With DFT (r2SCAN), we obtain for LiSr4Ta2NbO12 [I4/mmm] (remark: doubtful: the cell and its end members may not have kept one structure) an energy of mixing from LiSr4Ta3O12 and LiSr4Nb3O12 in the Im-3m structure of -0.306 meV/atom.